Computed values

| Compound | Space group | System | Functional | Remark | Result |
|---|---|---|---|---|---|
| CsAuSe2O8 | P-1 | - | DFT-r2SCAN | - | frequency of the lowest Γ-point optical mode (negative values denote imaginary frequencies) 43.57 cm⁻¹; one-third of the trace of the high-frequency dielectric tensor 3.183; long-wavelength index of refraction (isotropic average) 1.784 |
| ordered Ta₀.₇₅Nb₀.₂₅NiGa | P4̄3m | - | DFT-r2SCAN | - | enthalpy of formation -0.41 eV atom⁻¹ |
| K2Cd2STe2 | C2/m | - | DFT-PBEsol | - | bulk modulus B_0 19 GPa |
| beta-ZrSi | Cmcm | +2% biaxial strain in the (010) plane | DFT-PBEsol | - | DOS within ~0.2 eV of E_F 0.302 states/eV per atom; strain-induced change in total energy 14.14 meV atom⁻¹; half-trace of the in-plane stress tensor (compression negative) 6.277 GPa |
| PdPt₅Fe₂ | I4/mmm | - | PET-OMat-S (machine-learned potential) | not the ground state | cell volume per atom 14.8 Å^3/atom |
| antiperovskite Fe₃PtN | - | - | OFR2 | - | calculated band gap 0.00 eV |
| In3GaP3Sb | R3m | -1.5% uniaxial strain along [1-100] | DFT-PBEsol | - | cell volume per atom 25.9 Å^3/atom |
| Si₂Ge₃C | Imm2 | at 20 gigapascals | DFT-r2SCAN | without LO-TO splitting | highest-frequency Γ mode without LO–TO splitting 759 cm⁻¹ |